Calculated properties

| Crystal | Space group | Case | Method | Remark | net magnetic moment μ [μB per atom] |
|---|---|---|---|---|---|
| Co$_{6}$In$_{5}$Al intermetallic | Cmmm, #65 | - | GGA-PBEsol | - | 0.08 |
| CrSeBr | C2/m | on the lattice of CrTeBr | r²SCAN+rVV10 | - | 1.00 |
| ordered WReS$_{1.5}$Te$_{2.5}$ | P3m1, #156 | - | r²SCAN+rVV10 | - | 0.08 |
| niobium vanadium fluoride (NbVF$_{6}$) | I4/mmm, #139 | +2% biaxial strain in the (110) plane, other dimensions held | GGA-PBEsol | - | 0.00 |
| UAg$_{2}$ intermetallic | Cmcm, #63 | - | HSE | - | 1.21 |
| chromium iron gallium nitride (Cr$_{2}$FeGaN) | P4/mmm, #123 | - | r²SCAN | - | 1.50 |
| platinum cobalt boride (PtCo$_{3}$B$_{2}$) | Fmm2, #42 | - | DFT-LDA | - | 0.43 |
| Fe$_{3}$Co$_{3}$Pt$_{2}$ intermetallic | Fmmm, #69 | - | r²SCAN | doubtful: it relaxed to a cell whose proportions differ from the given one's by over 8% | 1.96 |